DFT results

[CCSD(T)//ωB97X-D3(BJ)] gas-phase dissociative electron attachment e⁻ + CrO2HEt → CrO2Et + H⁻ (remark: not checked against measurements; some of this molecule's thresholds have a large triples correction): thermochemical threshold energy at 0 K = 1.71 eV
[r2SCAN] non-crystalline In–Ga–Zn oxide with [In]:[Ga]:[Zn] = 1:3:6, Ga atom (bonded to 4 O; 3.49 Å from the defect) at an O vacancy holding one H (charge +1; as H on metal; the missing O was bonded to 2 Ga and 2 Zn; nearest metals Ga at 1.8 Å, Ga at 2.3 Å, Zn at 2.3 Å, Zn at 2.5 Å and Zn at 3.2 Å) (remark: not checked against measurements; a learned potential made the glass; without the cell's charged background, about 0.2 eV higher per unit of positive charge; with the core hole its sign may differ): initial-state Ga 1s binding-energy shift (relative to its element's mean in the defect-free film) = 0.31 eV, initial-state Ga 1s binding-energy shift (relative to the same atom without the defect) = -0.11 eV